Within r2SCAN, CsTlO2 (R-3m, No. 166) is found to have a volume of 31.0 Å^3/atom.